Calculated properties

When LaNiCu2Zn [Imm2, orthorhombic] is calculated with r2SCAN meta-GGA, the Bader volume averaged over La sites is 21.3 Å³, the Bader volume averaged over Ni sites is 16.2 Å³, the Bader volume averaged over Cu sites is 15.9 Å³ and the Bader volume averaged over Zn sites is 15.4 Å³. We ran r2SCAN meta-GGA on Ho4NiGa12 [Im-3m] and found that its Bader volume averaged over Ho sites is 16.1 Å³, its Bader volume averaged over Ni sites is 15.0 Å³ and its Bader volume averaged over Ga sites is 18.8 Å³. We ran r2SCAN meta-GGA on La8Mg2Al [C2/m, monoclinic] and found that its Bader volume averaged over La sites is 33.7 Å³, its Bader volume averaged over Mg sites is 30.1 Å³ and its Bader volume averaged over Al sites is 40.0 Å³. We ran r2SCAN meta-GGA on HgWO4 [C2/c, monoclinic] and found that its Bader volume averaged over Hg sites is 19.1 Å³, its Bader volume averaged over W sites is 9.4 Å³ and its Bader volume averaged over O sites is 13.4 Å³. We ran r²SCAN+rVV10 on C16H13BrN2O2 [P-1, triclinic] and found that its Bader volume averaged over C sites is 9.5 Å³, its Bader volume averaged over H sites is 6.4 Å³, its Bader volume averaged over O sites is 19.2 Å³, its Bader volume averaged over N sites is 13.6 Å³ and its Bader volume averaged over Br sites is 36.2 Å³. We ran r²SCAN+U on BaYbCo4O7 [Pna2_1, orthorhombic] and found that its Bader volume averaged over Ba sites is 24.2 Å³, its Bader volume averaged over Yb sites is 12.4 Å³, its Bader volume averaged over Co sites is 10.5 Å³ and its Bader volume averaged over O sites is 13.7 Å³. We ran r2SCAN meta-GGA on Ag2SeO3 [P2_1/c, monoclinic] and found that its Bader volume averaged over Ag sites is 18.2 Å³, its Bader volume averaged over Se sites is 14.0 Å³ and its Bader volume averaged over O sites is 12.3 Å³. We ran r2SCAN meta-GGA on CdSn4(PO4)6 [R-3] and found that its Bader volume averaged over Cd sites is 16.4 Å³, its Bader volume averaged over Sn sites is 9.4 Å³, its Bader volume averaged over P sites is 2.7 Å³ and its Bader volume averaged over O sites is 15.8 Å³. When CrAlB [Cmcm] is calculated with r2SCAN meta-GGA, the Bader volume averaged over Cr sites is 11.5 Å³, the Bader volume averaged over Al sites is 9.7 Å³ and the Bader volume averaged over B sites is 9.2 Å³. We ran r2SCAN meta-GGA on BaCaMg2Si2 [P-3m1, trigonal] and found that its Bader volume averaged over Ba sites is 30.8 Å³, its Bader volume averaged over Ca sites is 14.5 Å³, its Bader volume averaged over Mg sites is 8.4 Å³ and its Bader volume averaged over Si sites is 47.2 Å³. We ran r²SCAN+rVV10 on PtAlSe4 [P2/m, monoclinic] and found that its Bader volume averaged over Pt sites is 17.6 Å³, its Bader volume averaged over Al sites is 5.5 Å³ and its Bader volume averaged over Se sites is 26.9 Å³. We ran r²SCAN+rVV10 on CsSrCuBr4 [P2_1/m, monoclinic] and found that its Bader volume averaged over Cs sites is 38.8 Å³, its Bader volume averaged over Sr sites is 19.6 Å³, its Bader volume averaged over Cu sites is 14.8 Å³ and its Bader volume averaged over Br sites is 37.8 Å³. When Y4RuPt3 [P4/mmm] is calculated with r2SCAN meta-GGA, the Bader volume averaged over Y sites is 14.3 Å³, the Bader volume averaged over Ru sites is 25.7 Å³ and the Bader volume averaged over Pt sites is 27.4 Å³. When InGaSn5 [P4/mmm, tetragonal] is calculated with r2SCAN meta-GGA, the Bader volume averaged over In sites is 24.8 Å³, the Bader volume averaged over Ga sites is 20.4 Å³ and the Bader volume averaged over Sn sites is 28.5 Å³. We ran r2SCAN meta-GGA on Ag3SF [R3, rhombohedral] and found that its Bader volume averaged over Ag sites is 20.6 Å³, its Bader volume averaged over S sites is 20.1 Å³ and its Bader volume averaged over F sites is 14.6 Å³. We ran r²SCAN+rVV10 on CsNp2Se6 [C2/m] and found that its Bader volume averaged over Cs sites is 39.3 Å³, its Bader volume averaged over Np sites is 20.2 Å³ and its Bader volume averaged over Se sites is 32.0 Å³. When KLiPbO3 [P2_1/m, monoclinic] is calculated with r2SCAN meta-GGA, the Bader volume averaged over K sites is 19.8 Å³, the Bader volume averaged over Li sites is 2.7 Å³, the Bader volume averaged over Pb sites is 14.8 Å³ and the Bader volume averaged over O sites is 16.8 Å³. When PuBO3 [P2_1/m, monoclinic] is calculated with r²SCAN+U, the Bader volume averaged over Pu sites is 17.8 Å³, the Bader volume averaged over B sites is 1.6 Å³ and the Bader volume averaged over O sites is 13.9 Å³. We ran r²SCAN+rVV10 on GaSb [P4_2/mnm, tetragonal] and found that its Bader volume averaged over Ga sites is 21.4 Å³ and its Bader volume averaged over Sb sites is 38.7 Å³. When NbNi6Ga [P-6m2] is calculated with r2SCAN meta-GGA, the Bader volume averaged over Nb sites is 12.2 Å³, the Bader volume averaged over Ni sites is 11.5 Å³ and the Bader volume averaged over Ga sites is 11.2 Å³. We ran r2SCAN meta-GGA on V2Ni3 [Cmcm] and found that its Bader volume averaged over V sites is 9.9 Å³ and its Bader volume averaged over Ni sites is 12.6 Å³. We ran r2SCAN meta-GGA on KNdPdO3 [C2/m, monoclinic] and found that its Bader volume averaged over K sites is 18.6 Å³, its Bader volume averaged over Nd sites is 16.5 Å³, its Bader volume averaged over Pd sites is 17.2 Å³ and its Bader volume averaged over O sites is 13.8 Å³. When Mg3Ni2Ga [Fd-3m, cubic] is calculated with r2SCAN meta-GGA, the Bader volume averaged over Mg sites is 7.4 Å³, the Bader volume averaged over Ni sites is 26.7 Å³ and the Bader volume averaged over Ga sites is 17.4 Å³. We ran r2SCAN meta-GGA on Na5TlSn3 [P2_1/c, monoclinic] and found that its Bader volume averaged over Na sites is 12.1 Å³, its Bader volume averaged over Tl sites is 49.9 Å³ and its Bader volume averaged over Sn sites is 53.9 Å³. When Ba2MgB6O12 [R-3, rhombohedral] is calculated with r2SCAN meta-GGA, the Bader volume averaged over Ba sites is 23.6 Å³, the Bader volume averaged over Mg sites is 4.8 Å³, the Bader volume averaged over B sites is 1.5 Å³ and the Bader volume averaged over O sites is 14.9 Å³. When Cu3(TeO3)2F2 [C2/m, monoclinic] is calculated with r²SCAN+U+rVV10, the Bader volume averaged over Cu sites is 11.0 Å³, the Bader volume averaged over Te sites is 18.9 Å³, the Bader volume averaged over O sites is 13.7 Å³ and the Bader volume averaged over F sites is 16.3 Å³. We ran r2SCAN meta-GGA on KHgAlF6 [P-31c, trigonal] and found that its Bader volume averaged over K sites is 20.6 Å³, its Bader volume averaged over Hg sites is 19.8 Å³, its Bader volume averaged over Al sites is 3.0 Å³ and its Bader volume averaged over F sites is 16.1 Å³. When KAg2(SeO3)2 [P-1, triclinic] is calculated with r2SCAN meta-GGA, the Bader volume averaged over K sites is 18.7 Å³, the Bader volume averaged over Ag sites is 18.3 Å³, the Bader volume averaged over Se sites is 16.0 Å³ and the Bader volume averaged over O sites is 14.7 Å³. When Y2V3O9 [P2_1, monoclinic] is calculated with r²SCAN+U, the Bader volume averaged over Y sites is 11.8 Å³, the Bader volume averaged over V sites is 6.9 Å³ and the Bader volume averaged over O sites is 12.7 Å³. We ran r2SCAN meta-GGA on Cs4Ag3F10 [I4/mmm, tetragonal] and found that its Bader volume averaged over Cs sites is 32.6 Å³, its Bader volume averaged over Ag sites is 14.4 Å³ and its Bader volume averaged over F sites is 14.3 Å³. We ran r2SCAN meta-GGA on HfNiB3 [Cmcm, orthorhombic] and found that its Bader volume averaged over Hf sites is 10.8 Å³, its Bader volume averaged over Ni sites is 10.3 Å³ and its Bader volume averaged over B sites is 8.4 Å³. When Ni2Ga [P-3m1] is calculated with r2SCAN meta-GGA, the Bader volume averaged over Ni sites is 11.4 Å³ and the Bader volume averaged over Ga sites is 11.3 Å³.